Calculated properties

1. hydroxylated α-cristobalite SiO<sub>2</sub>(101) (single silanols, 4.9 OH/nm²), band of the antisymmetric Si-O stretch of O bonded to two Si (one mode per cell) at the reacting site before the step O-SiMe3* + AlMe2(OiPr) → O-AlMe(OiPr)* + SiMe4 (earlier: SiMe3(NMe2) binds at O-H and loses NMe2 as HNMe2), simulation cell of 1.6 nm²: PBEsol (remark: not checked against measurements) surface-normal component of the infrared intensity per cell 330 km/mol
2. aminated monoclinic-phase HfO<sub>2</sub>(001) surface with 3.8 nm⁻² bridging NH<sub>2</sub> plus 3.8 nm⁻² bridging OH, band of the Hf-N stretch of NH bonded to two Hf and Mo (mixed with the antisymmetric Hf-O stretch of OH bonded to two Hf; bend of OH bonded to two Hf and Mo; one mode per cell) at the reacting site after the step N-H* + MoO2Cl2 → N-MoO2Cl* + HCl, simulation cell of 1.1 nm²: r²SCAN+rVV10 (remark: not checked against measurements; the product may have lower forms; less sure, as it couples to atoms that were held) surface-normal component of the infrared intensity per cell 4.5 km/mol
3. adsorbate-free Si(001)-(2x1), band of the bend of SnH bonded to three Si (2 modes per cell) at the reacting site after the step GeH4(g) → GeH3* + H* (at the two atoms of one dimer (bare Si and bare Sn)), simulation cell of 2.4 nm²: rev-vdW-DF2 (remark: not checked against measurements; the product may have lower forms) surface-normal component of the infrared intensity per cell 0.6 km/mol
4. β-Si<sub>3</sub>N<sub>4</sub>(0001) functionalized with NH<sub>2</sub> at 6.0/nm² and NH at 6.0/nm², band of the symmetric C-H stretch of CH3 bonded to O (2 modes per cell) at the reacting site after the step N-H* + SiPh(OMe)3 → N-SiPh(OMe)2* + MeOH, simulation cell of 1.5 nm²: PBEsol (remark: not checked against measurements; the product may have lower forms; rough, from few k-points) IR intensity per cell summed over both in-plane directions 120 km/mol
5. hydroxyl-terminated α-Al<sub>2</sub>O<sub>3</sub>(0001) (15.3 μ-OH/nm²), band of the antisymmetric deformation of CH3 bonded to Si (mixed with the antisymmetric deformation of CH3 bonded to N; 4 modes per cell) at the reacting site before the step O-H* + O-SiMe2(NMe2)* → (O)2SiMe2* + HNMe2 (earlier: SiMe2(NMe2)2 binds at O-H and loses NMe2 as HNMe2), simulation cell of 1.4 nm²: rev-vdW-DF2 (remark: not checked against measurements) surface-normal component of the infrared intensity per cell 0.1 km/mol
6. InGaZnO<sub>4</sub> (amorphous, surface OH: 6.9 nm⁻²), band of the Ti-Cl stretch of Cl bonded to Ti (mixed with the Ti-O stretch of OH bonded to Ga and Ti; the higher in wavenumber of 2 such; one mode per cell) at the reacting site after the step O-H* + TiCl4 → O-TiCl3* + HCl, simulation cell of 1.2 nm²: rev-vdW-DF2 (remark: not checked against measurements; one small patch, and a learned potential made the glass; the product may have lower forms) surface-normal component of the infrared intensity per cell 10 km/mol